Calculated properties

- m-zirconium oxide, complex of Zr-site Si and a native O interstitial, charge -1, spin 1/2, about C1 symmetry, nucleus: O with 3 Zr at 2.01 to 2.16 Å and 1 O at 2.29 Å, 2.29 Å from the atom with the most spin: DD-PBE0 on HSE06 geometries (remark: this charge is never the stable one) isotropic ¹⁷O hyperfine constant A_iso -4.88 MHz, electron–nuclear dipolar coupling constant T for ¹⁷O (A∥ = A_iso + 2T) -5.07 MHz, ¹⁷O quadrupolar coupling constant CQ 2.54 MHz, atomic spin population (Voronoi partitioning) 0.027 electrons
- ferroelectric orthorhombic hafnium dioxide, complex of Hf-site Y and an O-site vacancy, charge 0, spin 1/2, on the O site with 3 Hf at a mean 2.10 Å, about C1 symmetry, nucleus: O with 4 Hf at 2.04 to 2.25 Å, 5.46 Å from the atom with the most spin: r2SCAN on HSE06 geometries (remark: the electron may be partly the host's own; in a test radical the isotropic part was over 25% off the all-electron value) isotropic ¹⁷O hyperfine constant A_iso -10.1 MHz, electron–nuclear dipolar coupling constant T for ¹⁷O (A∥ = A_iso + 2T) -1.69 MHz
- θ-aluminium oxide (space group C2/m), complex of Al-site Si and a H interstitial, charge +1, spin 1/2, on the Al site with 4 O at a mean 1.77 Å, about C1 symmetry, nucleus: O with 1 Si at 1.66 Å and 2 Al at 1.81 to 1.91 Å, 2.47 Å from the atom with the most spin: DD-PBE0 on HSE06 geometries (remark: this charge is never the stable one) isotropic ¹⁷O hyperfine constant A_iso -40.7 MHz, electron–nuclear dipolar coupling constant T for ¹⁷O (A∥ = A_iso + 2T) -8.53 MHz, ¹⁷O quadrupolar coupling constant CQ 4.69 MHz, atomic spin population (Voronoi partitioning) 0.051 electrons